Compound & Space group & Case & Functional & Result & expt. \\
\hline
orthorhombic CdLuCsTe$_3$ & Cmcm & - & r2SCAN+rVV10 & density 6.13 g/cm³; energy above competing phases -14 meV/atom; cohesive energy 3.59 eV/atom & density 6.106 g/cm³ (orthorhombic, X-ray density) \\
orthorhombic TiGaNaO$_4$ & Pmmn & - & r2SCAN+U & density 3.98 g/cm³; energy above competing phases 65 meV/atom & - \\
rhombohedral AlCdSbS & R3m & - & r2SCAN+rVV10 & density 4.51 g/cm³; energy above competing phases 36 meV/atom; cohesive energy 3.29 eV/atom & - \\
tetragonal Bi$_2$SrO$_6$ & P4$_2$/mnm & no spin & r2SCAN & density 7.38 g/cm³; cohesive energy 3.97 eV/atom; states at Fermi level 0.04 per eV per atom & - \\
tetragonal ThAsSe & P4/nmm & - & r2SCAN & density 8.74 g/cm³; energy above competing phases 14 meV/atom; cohesive energy 5.41 eV/atom; states at Fermi level 0.32 per eV per atom & - \\
Ni3Cu4Zn & C2/m & - & r2SCAN & density 9.20 g/cm³; energy above competing phases 39 meV/atom; cohesive energy 3.90 eV/atom; states at Fermi level 0.55 per eV per atom & - \\
rhombohedral Ga$_5$Y$_9$S$_{21}$ & R3 & - & r2SCAN & density 4.07 g/cm³; energy above competing phases 28 meV/atom; cohesive energy 5.05 eV/atom & - \\
cubic Ti$_{15}$CrN$_{16}$ & Im$\bar{3}$m & - & PBEsol & density 5.59 g/cm³; energy above competing phases 18 meV/atom; states at Fermi level 0.42 per eV per atom & - \\
monoclinic Al$_{18}$In$_{17}$ZnP$_{36}$ & Pm & - & r2SCANh & density 3.68 g/cm³; energy above competing phases 28 meV/atom & - \\
tetragonal Cr$_4$Mo$_5$ & I4/mmm & - & LDA & density 9.52 g/cm³; energy above competing phases 111 meV/atom; states at Fermi level 0.66 per eV per atom & - \\
monoclinic Co$_6$Fe & C2/m & - & revTPSS & density 9.05 g/cm³; states at Fermi level 1.04 per eV per atom & - \\
tetragonal TaIrO$_4$ & I4$_1$md & - & r2SCAN+rVV10 & density 10.73 g/cm³; energy above competing phases 96 meV/atom; cohesive energy 6.66 eV/atom & - \\
Ti3C2N & Immm & - & r2SCAN & density 5.08 g/cm³; energy above competing phases -5 meV/atom; cohesive energy 7.02 eV/atom; states at Fermi level 0.25 per eV per atom & - \\
tetragonal SnLaCa$_2$N & P4/mmm & - & r2SCAN+rVV10 & density 4.82 g/cm³; energy above competing phases -87 meV/atom; cohesive energy 4.58 eV/atom; states at Fermi level 0.03 per eV per atom & - \\
Cu8Sn3MoSe4S8 & Cm & - & r2SCAN & density 5.14 g/cm³; energy above competing phases 85 meV/atom; cohesive energy 3.71 eV/atom & - \\
orthorhombic Sn$_2$CuY$_3$ & Pnma & - & r2SCAN+rVV10 & density 6.12 g/cm³; energy above competing phases 30 meV/atom; cohesive energy 4.77 eV/atom; states at Fermi level 0.59 per eV per atom & - \\